Computed values

When beryllium incorporated on the silicon sublattice (BeSi) in beta-Si3N4 (defect charge of -2) is calculated with DFT (PBEsol), the nearest-neighbor Be–N distance is 1.73 angstrom, the spring constant for stretching between beryllium and the closest nitrogen atom is 4.6 eV/Å², the Be–N distance (2nd to 4th nearest N atoms) is 1.75 angstrom and the radial force constant k_r between Be and each of the 2nd to 4th closest neighbouring N atoms is 3.9 eV/Å².
When beryllium incorporated on the gallium sublattice (BeGa) in wurtzite GaN (defect charge of -1) is calculated with DFT (PBEsol), the nearest-neighbor Be–N distance is 1.82 angstrom, the spring constant for stretching between beryllium and the closest nitrogen atom is 1.9 eV/Å², the Be–N distance (2nd to 4th nearest N atoms) is 1.83 angstrom and the radial force constant k_r between Be and each of the 2nd to 4th closest neighbouring N atoms is 1.7 eV/Å².